HSE06 run on CuLi2NdOSTe (space group Pmmn, No. 59) (remark: 4f levels left out) finished: calculated band gap = 2.74 eV
r²SCAN run on GeSbSiTeZr2 (space group Pmm2, No. 25) finished: calculated band gap = 0.00 eV
r²SCAN run on Al4Ir5Si (space group R-3m, No. 166) finished: calculated band gap = 0.00 eV
r²SCAN run on Ti(SO4)(OH)2 (space group P21/c) finished: calculated band gap = 3.74 eV
r2SCAN+rVV10 run on Ga2O3 (space group P-3), no spin finished: calculated band gap = 3.23 eV [experiment: Ga2O3 (monoclinic, C2/m): band gap = 4.9 eV]
r²SCAN run on AgB12BiHf7 (space group P3m1, No. 156) finished: calculated band gap = 0.00 eV
HSE06 run on CdMgS2 (space group Pna21, No. 33) finished: calculated band gap = 3.38 eV
HSE06+D3 run on Cd4Te2SeS (space group I-4) finished: calculated band gap = 1.64 eV